Computed values

formula & space group & method & result \\
\hline
C$_{20}$H$_{11}$NO$_2$ & C2/c, #15 & r²SCAN+rVV10 & first-neighbor distance r(C–H) 1.08 Å; first-neighbor distance r(C–O) 1.23 Å; smallest carbon–carbon separation d$_{min}$ 1.38 Å; first-neighbor distance r(C–N) 1.39 Å \\
KBeMnSe$_3$ & Cmcm, #63 & r2SCAN meta-GGA & first-neighbor distance r(Be–Se) 2.23 Å; first-neighbor distance r(Mn–Se) 2.57 Å; first-neighbor distance r(K–Se) 3.28 Å \\
C2H12FeN10O6 & P-1 & r²SCAN+rVV10 & first-neighbor distance r(O–H) 0.99 Å; smallest nitrogen–nitrogen separation d$_{min}$ 1.30 Å; first-neighbor distance r(C–N) 1.34 Å; first-neighbor distance r(Fe–O) 2.03 Å \\
TiMnRh2 & P4/mmm & r2SCAN meta-GGA & first-neighbor distance r(Ti–Rh) 2.63 Å; first-neighbor distance r(Mn–Rh) 2.69 Å \\
C$_{21}$H$_{18}$O & P$\bar{1}$, #2 & r²SCAN+rVV10 & first-neighbor distance r(C–H) 1.08 Å; first-neighbor distance r(C–O) 1.22 Å; smallest carbon–carbon separation d$_{min}$ 1.39 Å \\
Ca$_3$Pd$_2$Sn$_7$ & Cmmm, #65 & r2SCAN meta-GGA & first-neighbor distance r(Pd–Sn) 2.58 Å; first-neighbor distance r(Ca–Sn) 3.27 Å \\
Cu2RhGe & Fmmm & r2SCAN meta-GGA & first-neighbor distance r(Cu–Ge) 2.49 Å; first-neighbor distance r(Rh–Ge) 2.50 Å; smallest copper–copper separation d$_{min}$ 2.55 Å \\
K$_2$FeCl$_4$ & P2$_1$, #4 & r²SCAN+U+rVV10 & first-neighbor distance r(Fe–Cl) 2.30 Å; first-neighbor distance r(K–Cl) 3.11 Å \\
Tl$_2$LaPuS$_4$ & P2/m, #10 & r²SCAN+rVV10 & first-neighbor distance r(Pu–S) 2.81 Å; first-neighbor distance r(La–S) 2.88 Å; first-neighbor distance r(Tl–S) 3.21 Å \\
Ba2PdNpS6 & C2/m & r²SCAN+rVV10 & first-neighbor distance r(Pd–S) 2.40 Å; first-neighbor distance r(Np–S) 2.59 Å; first-neighbor distance r(Ba–S) 3.16 Å \\
CaPt$_4$Ag & F$\bar{4}$3m, #216 & r2SCAN meta-GGA & smallest platinum–platinum separation d$_{min}$ 2.66 Å; first-neighbor distance r(Ca–Pt) 3.12 Å; first-neighbor distance r(Pt–Ag) 3.12 Å \\
BaMnSn2Se4 & Cmcm & r²SCAN+rVV10 & first-neighbor distance r(Mn–Se) 2.50 Å; first-neighbor distance r(Sn–Se) 2.89 Å; first-neighbor distance r(Ba–Se) 3.30 Å \\
TlAgPaTe3 & Cmcm & r²SCAN+rVV10 & first-neighbor distance r(Ag–Te) 2.78 Å; first-neighbor distance r(Pa–Te) 3.11 Å; first-neighbor distance r(Tl–Te) 3.48 Å \\
CsIn2Sn2Br7 & Imm2 & r²SCAN+rVV10 & first-neighbor distance r(Sn–Br) 2.69 Å; first-neighbor distance r(In–Br) 2.99 Å; first-neighbor distance r(Cs–Br) 3.70 Å \\
Mn$_2$RuRh & P4/mmm, #123 & r2SCAN meta-GGA & first-neighbor distance r(Mn–Rh) 2.61 Å; first-neighbor distance r(Mn–Ru) 2.61 Å \\
RbCr$_2$PaO$_8$ & C2/m, #12 & r2SCAN meta-GGA & first-neighbor distance r(Cr–O) 1.59 Å; first-neighbor distance r(Pa–O) 2.13 Å; first-neighbor distance r(Rb–O) 3.07 Å \\
Ti$_6$CoNi$_5$ & C2/m, #12 & r2SCAN meta-GGA & first-neighbor distance r(Ti–Ni) 2.46 Å; first-neighbor distance r(Ti–Co) 2.51 Å \\
Ni$_6$ZnIn & P4/mmm, #123 & r2SCAN meta-GGA & smallest nickel–nickel separation d$_{min}$ 2.46 Å; first-neighbor distance r(Ni–Zn) 2.50 Å; first-neighbor distance r(Ni–In) 2.57 Å \\
Pt$_2$ScO$_6$ & P$\bar{3}$1m, #162 & r2SCAN meta-GGA & first-neighbor distance r(Pt–O) 1.99 Å; first-neighbor distance r(Sc–O) 2.13 Å \\
La$_{12}$Ni$_5$Zn & Immm, #71 & r2SCAN meta-GGA & smallest nickel–nickel separation d$_{min}$ 2.69 Å; first-neighbor distance r(La–Ni) 2.75 Å; first-neighbor distance r(La–Zn) 3.44 Å \\
C$_7$H$_7$N$_3$OS & P$\bar{1}$, #2 & r²SCAN+rVV10 & first-neighbor distance r(H–N) 1.03 Å; first-neighbor distance r(C–H) 1.09 Å; first-neighbor distance r(C–O) 1.24 Å; first-neighbor distance r(C–N) 1.30 Å; smallest carbon–carbon separation d$_{min}$ 1.39 Å; first-neighbor distance r(C–S) 1.71 Å \\
Ca$_2$SnSe$_4$ & Pbam, #55 & r²SCAN+rVV10 & first-neighbor distance r(Sn–Se) 2.62 Å; first-neighbor distance r(Ca–Se) 2.93 Å \\
MgZr$_2$Au & P4mm, #99 & r2SCAN meta-GGA & first-neighbor distance r(Mg–Au) 2.81 Å; first-neighbor distance r(Zr–Au) 2.97 Å; smallest zirconium–zirconium separation d$_{min}$ 3.14 Å \\
Y$_6$Si$_2$C & P2$_1$/c, #14 & r2SCAN meta-GGA & first-neighbor distance r(Y–C) 2.45 Å; first-neighbor distance r(Y–Si) 2.90 Å \\